Calculated properties

- Y₃ScIn₄ in P4/mmm, #123, neutral In vacancy (V_{In}) (8-fold site), vs. pure elements, 32 atoms/cell: MACE-MPA-0 (machine-learned potential) E_f 1.51 eV
- ordered Rb₀.₅Li₀.₅Br in Immm, #71: DFT-PBEsol mean high-frequency relative permittivity 2.815, n∞ (orientational average) 1.678